tetragonal LaYV₂O₈ (space group I4̄), -1% (100) biaxial strain | PBEsol | strain energy per atom 1.465 meV/atom | average in-plane stress (tensile positive) -1.898 GPa
tetragonal CdCuOS (space group P4/nmm), +1.5% (100) biaxial strain | SevenNet-0 (machine-learned potential) | strain energy per atom 2.468 meV/atom | average in-plane stress (tensile positive) 1.667 GPa
tetragonal WMoPt₄ (space group P4/mmm), +1.6% strain applied along the [001] axis | OFR2 (remark: doubtful) | strain energy per atom 3.508 meV/atom
tetragonal Mg₃Cu₂In (space group P4/mmm), +1.5% (001) biaxial strain | PBEsol (remark: doubtful: the k-mesh, or the interpolation on it, may be too coarse) | strain energy per atom 1.626 meV/atom | average in-plane stress (tensile positive) -0.018 GPa
SnGe2C (space group R3m), +1% biaxial strain in the (0001) plane | PET-OMAD-S (machine-learned potential) | strain energy per atom 2.381 meV/atom | average in-plane stress (tensile positive) 1.977 GPa
tetragonal rutile tin dioxide, +3% [001]/[110] shear strain | AM05 | strain energy per atom 3.126 meV/atom | shear stress 2.723 GPa
tetragonal CsK₄CuO₂Se (space group P4/mmm), -1.5% strain applied along the [001] axis | PBEsol | strain energy per atom 1.170 meV/atom | uniaxial stress σ (positive in tension) -0.904 GPa
cubic Ca₂Ta₂O₇ (calcium pyrotantalate) (space group Fd3̄m), -4.5% strain applied along the [111] axis | vdW-DF-cx | strain energy per atom 23.10 meV/atom | uniaxial stress σ (positive in tension) -12.66 GPa
hexagonal zinc telluride (space group P6₃mc), +1.2% [112̄0]/[0001] shear strain | Stillinger-Weber (force field) | strain energy per atom 0.236 meV/atom | shear stress 0.223 GPa
trigonal Ge₃Si₂C (space group P3m1), (112̄0) plane strained biaxially by +2.4%, remaining dimensions unchanged | PET-OMat-S (machine-learned potential) | strain energy per atom 13.05 meV/atom | average in-plane stress (tensile positive) 4.408 GPa
delafossite copper aluminum oxide (space group R3̄m), +2% strain applied along the [0001] axis | PBEsol | strain energy per atom 6.242 meV/atom | uniaxial stress σ (positive in tension) 10.23 GPa
rocksalt aluminum nitride, (111) plane strained biaxially by -1.5%, remaining dimensions unchanged | PET-OMAD-S+D3(BJ) (machine-learned potential) | strain energy per atom 8.934 meV/atom | average in-plane stress (tensile positive) -12.15 GPa
cubic BN (boron nitride) (space group F4̄3m), -2.4% strain applied along the [001] axis | PBEsol | strain energy per atom 8.129 meV/atom | uniaxial stress σ (positive in tension) -17.30 GPa
cubic CaF₂ (calcium fluoride) (space group Fm3̄m), -1.5% strain applied along the [110] axis | r2SCAN | strain energy per atom 0.991 meV/atom | uniaxial stress σ (positive in tension) -1.577 GPa
rhombohedral MgGeN₂ (magnesium germanium nitride) (space group R3̄m), +3% (101̄0) biaxial strain | r2SCAN | strain energy per atom 22.64 meV/atom | average in-plane stress (tensile positive) 12.42 GPa
Ca2SSe (space group R-3m), -0.75% uniaxial strain along [0001] | MS-PBEl | strain energy per atom 0.343 meV/atom | uniaxial stress σ (positive in tension) -0.591 GPa
tetragonal Ag₂ZnSiS₄ (space group I4̄), +1.6% axial strain along [110] at fixed cross-section | PBEsol | strain energy per atom 1.805 meV/atom | uniaxial stress σ (positive in tension) 1.768 GPa
rhombohedral InAlS₃ (space group R3c), -4.5% strain applied along the [0001] axis | r2SCAN | strain energy per atom 15.57 meV/atom | uniaxial stress σ (positive in tension) -5.592 GPa
tetragonal Si₅C (space group I4̄m2), +1.5% (001) biaxial strain | MEAM (force field) | strain energy per atom 4.237 meV/atom | average in-plane stress (tensile positive) 2.676 GPa
rhombohedral BaCO₃ (barium carbonate) (space group R3m), -1% (0001) biaxial strain | PBEsol | strain energy per atom 0.983 meV/atom | average in-plane stress (tensile positive) -1.043 GPa
tetragonal CaPb₂SnTe₄ (space group P4/mmm), -2.4% (001) biaxial strain | TPSS | strain energy per atom 16.12 meV/atom | average in-plane stress (tensile positive) -3.246 GPa
rhombohedral CoNiGeSi₃ (space group R3m), -0.8% strain applied along the [0001] axis | SevenNet-l3i5 (machine-learned potential) | strain energy per atom 0.292 meV/atom | uniaxial stress σ (positive in tension) -0.863 GPa
rhombohedral KInCl₃ (space group R3), +0.5% (0001) biaxial strain | r2SCAN | strain energy per atom 0.124 meV/atom | average in-plane stress (tensile positive) 0.118 GPa
trigonal Hf₂SnS₂Se₄ (space group P3m1), -1.5% (0001) biaxial strain | optB88-vdW | strain energy per atom 5.261 meV/atom | average in-plane stress (tensile positive) -2.300 GPa
Ge5Si3 (space group R3m), +2.4% uniaxial strain along [11-20], other dimensions held | PBEsol | strain energy per atom 5.920 meV/atom | uniaxial stress σ (positive in tension) 3.571 GPa
tetragonal LaPdGe₂Si (space group I4mm), +2% (100) biaxial strain | MACE-MPA-0 (machine-learned potential) | strain energy per atom 6.758 meV/atom | average in-plane stress (tensile positive) 2.608 GPa
cubic WO₃ (tungsten trioxide) (space group Pm3̄m), +2.25% [001]/[110] shear strain | PBEsol | strain energy per atom 1.486 meV/atom | shear stress 1.547 GPa
tetragonal TiVGe (space group P4/nmm), +3.6% [001]/[110] shear strain | PET-MAD-S 1.6 (machine-learned potential) | strain energy per atom 4.381 meV/atom | shear stress 2.619 GPa
CsCuC2 (space group P42/mmc), +0.75% uniaxial strain along [110] | PET-OMAD-S (machine-learned potential) | strain energy per atom 0.001 meV/atom | uniaxial stress σ (positive in tension) 0.020 GPa
tetragonal GaAlN₂ (space group P4/mmm), +3% strain applied along the [100] axis | N12 | strain energy per atom 10.25 meV/atom | uniaxial stress σ (positive in tension) 12.47 GPa
trigonal InAlN₂ (space group P3m1), +1.5% axial strain along [0001] at fixed cross-section | PET-MAD-S 1.6 (machine-learned potential) | strain energy per atom 3.228 meV/atom | uniaxial stress σ (positive in tension) 5.245 GPa
MoSi2-type Au2Al (space group I4/mmm), -0.5% biaxial strain in the (001) plane | MACE-MPA-0 (machine-learned potential) | strain energy per atom 0.209 meV/atom | average in-plane stress (tensile positive) -0.383 GPa